Simulation summary

* FeCoB (space group Fmmm): r²SCAN mean atomic volume 8.8 A^3/atom
* RbPt$_4$Tl (space group Cm): LDA density 14.17 g cm⁻³, density of states at the Fermi energy 0.44 per eV per atom